DFT results

Task: estimate the r2SCAN meta-GGA result for tetragonal Au2MnPd9 (P4/mmm).
Answer: density of states N(E) averaged over approximately E_F ± 0.4 eV 0.937 states/eV per atom and largest local magnetic moment (spin contribution) 4.262 μ_B

Q: What does rev-vdW-DF2 give for a neutral Al-on-Ni antisite in NiAl12 (Im-3) (52-atom cell)?
A: The density of states N(E) averaged over approximately E_F ± 0.4 eV is 0.380 states/eV per atom.